Simulation summary

1. BeAl2SeS3 (space group Pnma): HSE06+D3 theoretical lowest direct bandgap 3.18 eV, theoretical electronic band gap Eg with SOC included 3.17 eV, crystal density 2.94 g/cm³, energy relative to competing phases 123 meV per atom